| compound | case | theory | remark | XPS chemical shift of Al 2p3/2 from the substrate component [eV] |
|---|---|---|---|---|
| a-Al2O3 functionalized with OH at 7.2 groups/nm² | surface Al atom (bonded to 5 O, and to O of the adsorbate; 1.8 Å below the adsorbate-free surface's top heavy atom) beside intact adsorbed 2,2,6,6-tetramethyl-3,5-heptanedione (enol), surface coverage 0.45 nm⁻² | PBEsol ΔSCF on r2SCAN+rVV10 geometries | its lab check passed, but had no case like this; one small patch, and a learned potential made the glass; the surface is metastable, as it has a lower form | 0.82 |